Computed values

When the (100) surface of HgZn2Te3 (I-4m2) (8.8 Å film) is calculated with DFT-PBEsol, the ionization potential is 5.0 eV.
We ran DFT-r2SCAN on a (010)-oriented surface of PbCd3S4 (Cm) (4.2 Å film) (remark: doubtful: this method may have relaxed the cell to another structure than the given one) and found that its ionization potential is 5.8 eV.
When a (100)-oriented surface of BeP2 (P21/c) (7.9 Å film) is calculated with TASK, the ionization potential is 5.2 eV.
When a (111)-oriented surface of Ra2Sn (Fm-3m) (4.9 Å film) is calculated with SCAN+rVV10, the ionization potential is 2.3 eV.
When a (010)-oriented surface of BaCaSi (Pnma) (10.0 Å film) is calculated with DFT-HSE06, the ionization potential is 2.7 eV.
We ran BEEF-vdW on a (100)-oriented surface of K2NaNbO4 (I-4) (5.7 Å film) and found that its ionization potential is 4.9 eV.
We ran DFT (LDA) on the (11-20) surface of ZnGeN2 (R3m) (8.0 Å film) and found that its ionization potential is 5.7 eV.
We ran DFT-PBEsol on the (100) surface of Ag2TeI4 (I4/m) (8.0 Å film) and found that its ionization potential is 6.0 eV.
When a (111)-oriented surface of Cs2PoI6 (Fm-3m) (13.5 Å film) is calculated with LAK, the ionization potential is 6.1 eV.
We ran BEEF-vdW on a (010)-oriented surface of Bi4S3Se3 (Pmc21) (11.5 Å film) and found that its ionization potential is 5.8 eV.
We ran DFT (LDA) on a neutral sulfur-on-selenium antisite in a sheet of Sn3S4Se2 (36-atom cell) (remark: doubtful) and found that its ionization potential is 6.5 eV.
When an atomically thin sheet of TiSn4S8Se2 (C2/m) (1 layer) is calculated with HSE06+D3(BJ), the ionization potential is 6.6 eV.